Calculated properties

At the MN15-L level, aluminum on the magnesium site (AlMg) (next to 12 Mg) in Mg14CuBi in P-6m2, no. 187 (7.14% Al substitution) shows a density of states within about 0.4 eV of the Fermi level of 0.361 states/eV per atom.
At the vdW-DF level, Zr2Ni2Sn in P42/mnm, no. 136 shows a density of states within about 0.4 eV of the Fermi level of 0.575 states/eV per atom.
At the MACE-MPA-0+D3(BJ) (machine-learned potential) level, Y2TaNbN4O2 in C2, no. 5 shows a bulk modulus of 192 GPa.
According to WC, Fe2Ru3CoAl6 in Amm2, no. 38 has a density of states within about 0.4 eV of the Fermi level of 0.771 states/eV per atom, a spin polarisation near the Fermi level of -53.88 % and a largest spin moment on one atom of 1.842 μB.
According to DFT-r2SCAN, a (010)-oriented AgOF surface in C2/m, no. 12 (9.6 Å thick film) has an electron affinity of 5.40 eV.
According to DFT-r2SCAN, Sc substituting for Hg in zinc-blende HgSe in F-43m (1 in 16) has a lattice constant a of 6.199 Å, a mean distance from the doped site to its 4 nearest neighbours of 2.596 Å and a change in volume per atom of 0.707 %.
At the SG4 level, Li3Ca3Zn5Sn in Imm2, no. 44 shows a volume of 20.5 Å³ per atom.
According to DFT-r2SCAN, neutral antisite niobium on the zirconium sublattice (Nb_Zr) in ZrNb4VN6 in R3, no. 146 (48-atom simulation cell, with respect to the elemental phases) has a formation energy of 1.01 eV.